Computed values

Cu in No. 225, Rh_Cu-C_i pair, 108-site supercell by PBEsol on rescaled r²SCAN geometries (remark: not checked against measurements; only an order of magnitude, with no vibrational entropy) → equilibrium log₁₀[c_pair/(c_1 c_2)] in dilute solution at 100 °C (c_1 and c_2 for unpaired atoms, all concentrations per host atom) 8.0, equilibrium log₁₀[c_pair/(c_1 c_2)] in dilute solution at 400 °C (c_1 and c_2 for unpaired atoms, all concentrations per host atom) 4.8